Simulation summary

| crystal | theory | remark | oxygen–oxygen distance in the transition structure (bond being broken) [Å] | ν‡ (magnitude of the imaginary frequency, fixed slab) [cm-1] | q_ads(TS), net Bader charge [e] | ZPE correction to the forward barrier [eV] |
|---|---|---|---|---|---|---|
| O2* → 2 O* on Al/Ir-terminated IrAl(110) | rev-vdW-DF2 | it probably has a faster way to split; the saddle is mainly another motion than the bond's breaking | 1.49 | 58 | -1.23 | -0.01 |
| elementary step O2* → 2O* on the Rh(211) surface | rev-vdW-DF2 | it probably has a faster way to split | 1.72 | 390 | -0.84 | -0.03 |